Calculated properties

Calculations on S substituting for Se in CsCuZnSe2 (space group Cmme) (6.25% S) with DD-PBE0+SOC yield a calculated largest spacing between adjacent energy levels near the Fermi level of 3.320 eV and a calculated occupied-unoccupied gap of 3.320 eV. Calculations on Cl at the O position (site 1 of 6) in CdHg₂SeO₆ (space group P1̄) (1 in every 24 substituted) with r2SCAN yield a calculated largest spacing between adjacent energy levels near the Fermi level of 0.762 eV and a calculated occupied-unoccupied gap of 0.762 eV. Calculations on N at the O position (site 1 of 3) in USeO₅ (space group P2₁/m) (1 in every 20 substituted) with rVV10 yield a calculated largest spacing between adjacent energy levels near the Fermi level of 1.096 eV and a calculated occupied-unoccupied gap of 1.096 eV. With PBEsol, we obtain for a neutral missing O atom (3-fold site) in Hf₂ZrGeO₈ (space group I4̄2m) (supercell size: 24 atoms) a calculated largest spacing between adjacent energy levels near the Fermi level of 2.324 eV and a calculated occupied-unoccupied gap of 1.026 eV. Calculations on Sr at the Ca position in cubic calcium metasilicate perovskite (x_Sr = 7.14%) with GW (G0W0@HSE06) yield a calculated largest spacing between adjacent energy levels near the Fermi level of 6.926 eV and a calculated occupied-unoccupied gap of 6.926 eV. With DD-PBE0, we obtain for Mo substituting for Cd in CdAs2 (space group I4122) (1 in 16) (remark: doubtful: the run may have ended in a false, metastable or unconverged electronic or spin state) a calculated largest spacing between adjacent energy levels near the Fermi level of 0.593 eV, a calculated occupied-unoccupied gap of 0.593 eV, a total spin moment m_s of the cell of 2 μB and a maximum site-projected spin moment of 1.775 μB. As measured, undoped CdAs2 (tetragonal, I4122) has a band gap of 1.0 eV. With WC, we obtain for a freestanding sheet of SnGeSb₄Te₈ a calculated largest spacing between adjacent energy levels near the Fermi level of 0.467 eV and a calculated occupied-unoccupied gap of 0.467 eV. Calculations on Re substituting for Ta in Li7TaO6 (space group R3) (1 in 4) with HSEsol yield a calculated largest spacing between adjacent energy levels near the Fermi level of 2.187 eV, a calculated occupied-unoccupied gap of 1.679 eV, a total spin moment m_s of the cell of 2 μB and a maximum site-projected spin moment of 1.109 μB.